DFT results

Compound  Space group  Case  Method  Result
IrRh  P-3m1  -  GGA-PBE  density of states within about 0.2 eV of the Fermi energy 1.439 states/eV per atom
Sb2SrZn2  P-3m1  -3% [11-20] uniaxial strain  RPBE  density of states within about 0.2 eV of the Fermi energy 0.026 states/eV per atom; E(ε) − E(0) 5.448 meV/atom; stress along the uniaxial loading direction (positive for tension) -1.941 GPa